1. Al4 Ga3 La1 (#123): PBEsol E_f -0.26 eV per atom
2. BaZrN2 (I-42d): mBEEF E_f -1.47 eV per atom
3. Nb2 Re3 (#12): mBEEF E_f -0.08 eV per atom
4. Ca1 Ni2 Y1 (#123): PET-OMat-S (machine-learned potential) E_f -0.22 eV per atom
5. La1 Lu3 S8 (#1): vdW-DF2 E_f -1.91 eV per atom
6. Al3 Ba2 Si1 (#187): HSE06 E_f -0.32 eV per atom
7. Al1 La1 Y1 Zn1 (#216): r2SCAN-L E_f -0.38 eV per atom
8. Sn1 Zn1 Zr4 (#97): HSE06 (remark: doubtful: it includes the strain energy of another functional's geometry) E_f -0.34 eV per atom
9. ordered GeS₀.₈Te₀.₂ (#119): SCAN+rVV10 (remark: doubtful: it includes the strain energy of another functional's geometry) E_f 0.03 eV per atom
10. Cd3 Cl1 I2 P1 (#6): HSE06 E_f -0.68 eV per atom
11. Ag2 S1 Si1 Sr1 Te3 (#8): PBEsol E_f -0.54 eV per atom
12. cotunnite-type CaCl₂ (#62): r2SCAN+D3(BJ)-ATM (remark: doubtful: it includes the strain energy of another functional's geometry) E_f -2.77 eV per atom [measured: CaCl2 (Pnnm): formation enthalpy = -795 kJ/mol, or -2.747 eV/atom (298.15 K)]
13. In2Ga3P2As3 (Imm2): r2SCAN E_f -0.41 eV per atom
14. B4 N3 P1 (#44): RPA@r2SCAN E_f -0.69 eV per atom
15. Ba1 Co1 Ir2 (#160): r2SCAN+rVV10 E_f -0.10 eV per atom
16. Ge4 S2 Se3 Sn1 (#160): r2SCAN (remark: doubtful: it relaxed to a cell whose proportions differ from the given one's by over 8%) E_f -0.22 eV per atom